| Formula | Symmetry | Method | Calculated band gap [eV] |
|---|---|---|---|
| Hf3GeO8 | #121 | HSE06 | 6.37 |